Simulation summary

PdPtGe (Pm, No. 6) / PBEsol / average distance from Ge to its 9 nearest neighbors 2.595 Å